Computed values

With MACE-MPA-0 (machine-learned potential), we obtain for orthorhombic Hf2Mo [Cmcm, No. 63] (+2% uniaxial strain along [010], other dimensions held) an energy relative to the unstrained cell of 5.035 meV/atom and a uniaxial stress, positive in tension of 4.016 GPa.
With DFT-PBEsol, we obtain for tetragonal Fe8Co2InSn [I4/mmm, No. 139] a transverse speed of sound in a polycrystal of 2.902 km/s and an elastic Debye temperature of 418.1 K.
Calculations on K3NaS2 [P-4m2] with DFT-PBEsol yield a lowest optical phonon at the zone centre (negative if imaginary) of 74.37 cm⁻¹, a mean electronic relative permittivity of 3.289, a long-wavelength refractive index (mean over directions) of 1.814 and a birefringence (extraordinary less ordinary index) of -0.001.
Calculations on tetragonal Ba2HFCl2 [P-4m2, No. 115] with DFT-PBEsol yield a static permittivity of 9.
With hybrid DFT (HSE06), we obtain for triclinic CuHg2GaTe2SeS [P1, No. 1] a calculated band gap of 0.7 eV.
Calculations on orthorhombic PtPbSe [Pca2_1, No. 29] with DFT-PBEsol yield a lowest optical phonon at the zone centre (negative if imaginary) of 58.65 cm⁻¹.
With DFT-PBEsol, we obtain for tetragonal Ni2AuIn [P4/mmm, No. 123] (remark: doubtful) a mean Fermi velocity of 3.692 10⁵ m/s.
Calculations on orthorhombic ordered Mg0.875Hg0.125O [Pmmm, No. 47] with DD-r²SCANH yield a calculated band gap of 4.1 eV.
Calculations on tetragonal Co2IrZn [P4/mmm, No. 123] with DFT (LDA) yield a net moment of 0.9 μB per atom.
With MACE-MPA-0 (machine-learned potential), we obtain for orthorhombic Ti3Mn [Immm, No. 71] a bulk modulus of 154 GPa.
Calculations on orthorhombic VCo5 [Cmmm, No. 65] with DFT-PBEsol (remark: doubtful; without LO-TO splitting) yield a top optical phonon of 277 cm⁻¹.
With DFT-PBEsol, we obtain for BaNiSn3 [I4mm] (+1% biaxial strain in the (001) plane) a lowest optical phonon at the zone centre (negative if imaginary) of 76.15 cm⁻¹.